| Compound | System | Functional | Remark | Interlayer binding energy per interface [meV/Å^2] |
|---|---|---|---|---|
| 6-layer WS2 in the AbA/BcB/AbA/BcB/CaC/BcB stacking order | stacking listed bottom to top, anions in uppercase | optB86b-vdW | not checked against measurements; this method probably binds layers somewhat too strongly | 25.14 |
| 6-layer stack of BN in Ab Ca Bc Ca Ab Bc stacking | stacking listed bottom to top, anions in uppercase | optB86b-vdW | not checked against measurements; this method probably binds layers somewhat too strongly | 25.66 |